Calculations on Sn2HgPb2Te5 (P4mm) with PET-MAD-S 1.6 (machine-learned potential) yield a lowest optical phonon at the zone centre (negative if imaginary) of -41.37 cm⁻¹. With vdW-DF-cx, we obtain for Sc2PbB2S7 (R32) an electron effective mass of 2.41 m_e. With MEAM (force field), we obtain for PdCo (Pm) (+4.5% shear, axes [001] and [010]) an energy relative to the unstrained cell of 6.344 meV/atom and a shear stress of 3.460 GPa. Calculations on NbRuO4 (Cmmm) with GGA-PBEsol yield a density of states within about 0.2 eV of the Fermi level of 0.686 states/eV per atom, a spin polarisation near the Fermi level of -14.56 % and a largest spin moment on one atom of 0.196 μB. Calculations on a two-dimensional crystal of aluminum phosphide with DFT-LDA yield an ionization potential of 5.54 eV. With GGA-PBE, we obtain for Mn6SmGe4Si2 (P6/mmm) a formation energy of -0.30 eV/atom. With SevenNet-l3i5 (machine-learned potential), we obtain for ordered HgS0.75Te0.25 (I-42m) (atomic ordering with I-42m symmetry) a formation energy of -0.12 eV/atom. Calculations on carbon (Fd-3m) with HSE06 hybrid DFT yield a calculated band gap of 5.32 eV. In the lab, it shows a band gap of 5.33 eV (diamond).